Computed values

Formula	Symmetry	Case	Theory	Remark	Result
Y6In2C	Fm-3m, no. 225	nitrogen at the carbon position (NC), 1 in 4	LDA	doubtful: it includes the strain energy of another functional's geometry	substitution energy E_sub -2.97 eV
AgCu3Au4Sn4	C2/m	(010) surface, 6.5 Å film	r2SCAN	-	specific surface energy 0.67 J m-2
Cd2Zn6S5Se3	P3m1	-	r2SCAN	-	unit-cell parameter a 3.950 Å; unit cell dimension c 26.17 Å
Ti3C2Si	P63/mmc	Mg substituting for Si, 1 in 8	r2SCAN	-	unit-cell parameter a 3.074 Å; unit cell dimension c 17.89 Å; mean dopant–neighbour distance over the 6 closest atoms 2.813 Å; relative variation of the volume per atom 1.308 %
BaCu2Si	Pmmn	-	vdW-DF-cx	-	calculated E_gap 0.00 eV
Ba2CaMg3	P4/mmm, no. 123	neutral boron interstitial (B_{i}), 24-atom cell, from the pure elements	r2SCAN	-	defect formation enthalpy ΔH_f 1.42 eV
(100) WTiSiGe3 surface	C2, no. 5	8.4 Å film	HSE06	-	N(E) within ~0.2 eV of E_F 0.352 states/eV per atom
GdPt2In	P6_3/mmc, no. 194	-	PBEsol	-	average volume per atom 20.0 A^3/atom
SrIr2In9	P6/mmm, no. 191	neutral vacant indium site (VIn) (10-fold site), 36-atom cell, from the pure elements	r2SCAN	-	defect formation enthalpy ΔH_f 0.90 eV
NiAgAl3	I4mm, no. 107	germanium at the aluminum position (GeAl) (next to 4 Ag and 8 Al), 1 in 15	SG4	-	N(E) within ~0.4 eV of E_F 0.409 states/eV per atom
(11-20) TiNb2N3 surface	P-6m2, no. 187	4.4 Å film	HSE06	doubtful: it includes the strain energy of another functional's geometry	specific surface energy 3.03 J m-2
(100) WPtNi2 surface	I-4m2, no. 119	3.6 Å film	HSE06	-	N(E) within ~0.2 eV of E_F 0.449 states/eV per atom
BaPtGa	P213	neutral Ba interstitial, 24-atom cell, from the pure elements	r2SCAN	doubtful: it includes the strain energy of another functional's geometry	defect formation enthalpy ΔH_f 2.46 eV
YCu2Ga2	I4/mmm, no. 139	neutral yttrium on the gallium site (YGa), 25-atom cell	PBEsol	-	N(E) within ~0.4 eV of E_F 0.501 states/eV per atom
Zr2AuAg	I4/mmm, no. 139	-	PET-MAD-S 1.6 (machine-learned potential)	-	average volume per atom 19.6 A^3/atom
Pt2AgSe4	I41/amd	Sb substituting for Pt, 1 in 8	PBEsol	-	substitution energy E_sub 0.90 eV
MgLa2Pt3Zn4	P-4m2, no. 115	neutral lanthanum on the zinc site (LaZn) (site 2 of 3), 30-atom cell, from the pure elements	HSE06	doubtful: it includes the strain energy of another functional's geometry	defect formation enthalpy ΔH_f 0.79 eV
BaV2O6	C2/m	-	HSE06	-	calculated minimum direct band gap 4.500 eV
Mn2CoO6	-	Tc substituting for Mn in a sheet, 1 in 8	r²SCAN+rVV10	-	work function 7.67 eV
BaCaMg4Au6	I4/mmm	-	PET-OMat-S (machine-learned potential)	-	shear modulus (VRH average) 10.07 GPa; Young's modulus (Voigt–Reuss–Hill average) 28.58 GPa; highest phonon frequency at q = 0 for the cell used in the calculation 227.3 cm^-1; alloy formation enthalpy from the P4/mmm parent compounds CaMg2Au3 and BaMg2Au3 23.20 meV per atom; polycrystalline Poisson's ratio ν (Hill average) 0.419
(010) Sr4SbBr5 surface	C2/m, no. 12	9.2 Å film	optB88-vdW	doubtful: it includes the strain energy of another functional's geometry	specific surface energy 0.49 J m-2
MnAu2Ag	I-4m2	(100) surface, 6.0 Å film	r2SCAN	doubtful	spin polarisation of the electronic states near the Fermi level -19.12 %
ScRh4Ga3	Pmmm, no. 47	-	r2SCAN	-	unit-cell parameter a 3.171 Å; unit-cell parameter b 4.232 Å; unit cell dimension c 8.448 Å
(10-10) Ca2Mg3Ir surface	P6_3/mmc, no. 194	5.1 Å film	vdW-DF-cx	doubtful	N(E) within ~0.2 eV of E_F 0.655 states/eV per atom